| formula | symmetry | theory | remark | energy of mixing ΔE_mix (reference states: ScBiO3 and ScLaO3, both in space group Cc) [meV atom⁻¹] |
|---|---|---|---|---|
| Sc4LaBi3O12 (scandium lanthanum bismuth oxide) | P1 | hybrid DFT (HSE06) | doubtful: it includes the strain energy of another functional's geometry | 4.290 |